Simulation summary

compound & case & method & remark & bond dissociation energy at 0 K [eV] \\
\hline
Se–S bond in gas-phase SeS & - & CCSD(T)//ωB97X-D3(BJ) & not checked against measurements & 3.68 \\
gas-phase dissociation triaz → (CH3)2CHNNN + iPr & parent molecule: the neutral radical of the 1,3-diisopropyltriazenido ligand & ωB97M-V//ωB97X-D3(BJ) & not checked against measurements & 0.69 \\
gas-phase dissociation nHexNH2 → NH2CH2CH2CH2CH2 + C2H5 & parent molecule: hexylamine & PBE0-D3(BJ)//ωB97X-D3(BJ) & not checked against measurements & 3.59 \\
dissociation of gaseous Mo(C2H4)(CO)5 into Mo(CO)5 and C2H4 & - & r²SCAN-D4//ωB97X-D3(BJ) & not checked against measurements & 1.19 \\
dissociation of gaseous MoCl(NH2) into MoCl and NH2 & - & B2GP-PLYP-D3(BJ)//ωB97X-D3(BJ) & not checked against measurements & 3.43 \\
the gas-phase dissociation Mo(CO)5(OH2) → Mo(CO)5 + H2O & - & B2GP-PLYP-D3(BJ)//ωB97X-D3(BJ) & not checked against measurements & 0.83 \\
gas-phase dissociation norbornadiene → C7H7 (SMILES C1=CC2C=C[C]1C2) + H & parent molecule: bicyclo[2.2.1]hepta-2,5-diene & PBE0-D3(BJ)//ωB97X-D3(BJ) & not checked against measurements & 4.49 \\
gas-phase dissociation Zr(MeCp)2Me(OMe) → Zr(MeCp)2(OMe) + CH3 & - & B2GP-PLYP-D3(BJ)//ωB97X-D3(BJ) & not checked against measurements & 2.53 \\
dissociation of SeO2F2 into SeO2F and F in the gas phase & - & B2GP-PLYP-D3(BJ)//ωB97X-D3(BJ) & not checked against measurements & 3.31 \\
gas-phase dissociation AlCl(OiPr) → Al(OiPr) + Cl & - & B2GP-PLYP-D3(BJ)//ωB97X-D3(BJ) & not checked against measurements & 2.97 \\
dissociation of AlO2 into AlO and O in the gas phase & - & CCSD(T)//ωB97X-D3(BJ) & not checked against measurements & 3.80 \\
dissociation of GaCl(PH3) into Ga(PH3) and Cl in the gas phase & - & B2GP-PLYP-D3(BJ)//ωB97X-D3(BJ) & not checked against measurements & 4.66 \\
dissociation of WClBr into WCl and Br in the gas phase & - & PBE0-D3(BJ)//ωB97X-D3(BJ) & not checked against measurements; a ground state's spin is unsure & 3.89 \\
the gas-phase dissociation GaH(OMe) → GaH + OCH3 & - & PBE0-D3(BJ)//ωB97X-D3(BJ) & not checked against measurements & 2.26 \\
gas-phase dissociation ZrCpF2 → ZrCpF + F & - & PBE0-D3(BJ)//ωB97X-D3(BJ) & not checked against measurements & 6.52 \\
gas-phase dissociation AlMe2(OH2) → AlMe2 + H2O & - & CCSD(T)//ωB97X-D3(BJ) & not checked against measurements & 0.53 \\
the gas-phase dissociation SiF2(NH2) → SiF2 + NH2 & - & B2GP-PLYP-D3(BJ)//ωB97X-D3(BJ) & not checked against measurements & 2.57 \\
gas-phase dissociation GaMe2(tBu) → GaMe(tBu) + CH3 & - & PBE0-D3(BJ)//ωB97X-D3(BJ) & not checked against measurements & 3.07 \\
the gas-phase dissociation CoFCl → CoF + Cl & - & ωB97M-V//ωB97X-D3(BJ) & not checked against measurements; a ground state's spin is unsure; spin-contaminated & 4.25 \\
gas-phase dissociation PH(NHMe)2 → P(NHMe)2 + H & - & PBE0-D3(BJ)//ωB97X-D3(BJ) & not checked against measurements & 3.16 \\
Sr–I bond in gas-phase SrI & - & PBE0-D3(BJ)//ωB97X-D3(BJ) & not checked against measurements; the neutral has a lower form & 3.03 \\
gas-phase dissociation FeCp(CO) → Fe(CO) + Cp & - & B2GP-PLYP-D3(BJ)//ωB97X-D3(BJ) & not checked against measurements; spin-contaminated; a ground state's spin is unsure & 3.63 \\
dissociation of gaseous WCl2(OH) into WCl2 and OH & - & ωB97M-V//ωB97X-D3(BJ) & not checked against measurements; a ground state's spin is unsure & 4.85 \\
gas-phase dissociation RhMeCl → RhCl + CH3 & - & PBE0-D3(BJ)//ωB97X-D3(BJ) & not checked against measurements & 2.12 \\
the gas-phase dissociation Ti(OMe)3(SMe) → Ti(OMe)2(SMe) + OCH3 & - & PBE0-D3(BJ)//ωB97X-D3(BJ) & not checked against measurements & 3.91 \\
dissociation of ZnHBr into ZnH and Br in the gas phase & - & ωB97M-V//ωB97X-D3(BJ) & not checked against measurements & 4.01 \\
gas-phase dissociation AlH(iBu) → AlH + iBu & - & ωB97M-V//ωB97X-D3(BJ) & not checked against measurements & 1.66 \\
dissociation of gaseous PH2(NCO) into PH2 and NCO & - & ωB97M-V//ωB97X-D3(BJ) & not checked against measurements & 3.59 \\
dissociation of CHF2CF2CHF2 into CHF2CFCHF2 and F in the gas phase & parent molecule: 1,1,2,2,3,3-hexafluoropropane & r²SCAN-D4//ωB97X-D3(BJ) & not checked against measurements & 4.85 \\
Ag(OH) → Ag + OH (gas phase) & - & PBE0-D3(BJ)//ωB97X-D3(BJ) & not checked against measurements & 2.19 \\
gas-phase dissociation Ga(NMe2)2 → Ga(NMe2) + NMe2 & - & CCSD(T)//ωB97X-D3(BJ) & not checked against measurements & 1.10 \\
the gas-phase dissociation MoOCl(NMe2) → MoO(NMe2) + Cl & - & ωB97M-V//ωB97X-D3(BJ) & not checked against measurements; a ground state's spin is unsure & 4.48 \\